When layered hexagonal (held flat) AlN with In on 4.17% of the cation sites and La on 4.17% of the cation sites (stress-free, one quasi-random Al44In2La2N48 cell) is calculated with HSE06 on r²SCAN+rVV10 geometries (remark: this method missed its lab check), the theoretical electronic band gap (counting any defect levels) is 3.7 eV.
We ran HSE06 on monoclinic (P21/c) HfO2 with Sc on 12.5% of the cation sites and Mo on 6.25% of the cation sites (stress-free, one quasi-random Hf26Sc4Mo2O64 cell) (remark: not checked against measurements) and found that its theoretical electronic band gap (counting any defect levels) is 3.1 eV.
We ran HSE06 on r²SCAN+rVV10 geometries on tetragonal (P42/nmc) ZrO2 with La on 12.5% of the cation sites and Mo on 6.25% of the cation sites (stress-free, one quasi-random Zr26La4Mo2O64 cell) (remark: not checked against measurements; the tetragonal cell is distorted, and is tetragonal only on average) and found that its theoretical electronic band gap (counting any defect levels) is 3.6 eV.
When Ga-doped rocksalt Zn₀.₆₇Mg₀.₃₃O with Ga on 8.33% of cation sites and charge-compensating cation vacancies on 4.17% (stress-free, one quasi-random Zn26Mg16Ga4O48 cell) is calculated with r2SCAN (remark: the same calculation in HSE06 missed its lab check), the theoretical electronic band gap (counting any defect levels) is 2.4 eV.
When polar o-HfO₂ with 6.25% of the cations replaced by In and 1.56% of the O sites left vacant as compensation ((001) film at 0% biaxial strain, one quasi-random Hf30In2O63 cell, uniform polarization reversal with oxygen crossing the cation planes, through Pbcm) is calculated with HSE06 on r²SCAN+rVV10 geometries, the theoretical electronic band gap (at the transition state) is 5.0 eV.
We ran HSE06 on r²SCAN+rVV10 geometries on a bilayer of WSiGeN4 (N-Si-N-W-N-Ge-N from the bottom) on WSi2N4 in AbBcBbA CaAbAaC stacking (sites lettered from the bottom, anions in capitals, strained to a common lattice) (remark: not checked against measurements) and found that its theoretical electronic band gap is 2.3 eV.
When a parallel bilayer of CdI2-type ZnCl2 in AbC BcA stacking (sites lettered from the bottom, anions in capitals) is calculated with rev-vdW-DF2 (remark: not checked against measurements), the theoretical electronic band gap is 4.3 eV.
When (Y, P) co-doped TiO₂ in the α-PbO₂ structure (1 Y and 1 P on Ti sites per 16 f.u.) (lowest arrangement found, stress-free, space group P1) is calculated with HSE06 on r²SCAN+rVV10 geometries (remark: not checked against measurements; the α-PbO2-type cell is partly reconstructed; the α-PbO2-type cell's phonons weren't tested), the theoretical electronic band gap is 4.3 eV.